First-principles data

Within r2SCAN+D4, CsAlSe2 in Ama2 (remark: doubtful) is found to have a hole mass (harmonic mean over directions) of 2.285 m_e.